Ti2CN (space group R-3m), Se substituting for N, 25% Se
functional: r2SCAN+D3(BJ)-ATM+SOC
electronic DOS in a window of about ±0.4 eV centered on the Fermi energy: 0.348 states/eV per atom

(001) cubic sodium surface (space group Pm-3n), 14.1 Å slab
functional: DFT-PBE
separation of the film's two opposite outermost atomic planes: 13.54 angstrom

(100) orthorhombic sodium bismuth sulfide surface (space group Fdd2), 10.2 Å slab
functional: DFT (LDA)
remark: doubtful
E_surf: 0.71 J/m^2

matlockite-type BaFI, tellurium-for-iodine substitution (Te_{I}), substitution level 1/8
functional: SevenNet-l3i5+D3(BJ) (machine-learned potential)
ΔE_sub: 2.29 eV

monoclinic Al6P2As3Sb (space group Cm)
functional: DFT-PBE
atomic volume: 23.5 A^3/atom

Ga5N2As3 (space group Cm), neutral Ga vacancy (next to 4 As), 30-atom cell, from the pure elements
functional: PBEsol+D3(BJ)
remark: doubtful: it includes the strain energy of another functional's geometry
energy of formation: 2.35 eV

cubic ordered Na0.25Li0.75H (space group Pm-3m)
functional: GW (G₀W₀@PBE)
calculated VBM–CBM gap: 5.44 eV

zinc-blende SiGe (space group F-43m)
functional: MACE-MPA-0 (machine-learned potential)
atomic volume: 21.7 A^3/atom

orthorhombic TiNbSiGe (space group Pmmm), tantalum-for-niobium substitution (Ta_{Nb}) (site 1 of 2), 25% Ta doping
functional: DFT-PBE
unit-cell parameter a: 3.619 angstrom
b-axis lattice constant: 4.648 angstrom
c-axis length: 7.581 angstrom
average distance from the dopant site to its 12 nearest neighbors: 2.857 angstrom
relative change in volume per atom: -0.144 %

monoclinic Zn3Be3S4Se2 (space group Cm)
functional: DFT-PBE
formation energy: -0.83 eV/atom

Bi2SSeTe (space group R3m), sheet, 2 layers
functional: HSE06@PBE
remark: doubtful
E_vac − E_CBM: 4.43 eV

trigonal AlCuNi (space group P3m1), neutral vacancy on the nickel sublattice (V_{Ni}), 27-atom host supercell
functional: RPBE
electronic DOS in a window of about ±0.4 eV centered on the Fermi energy: 0.579 states/eV per atom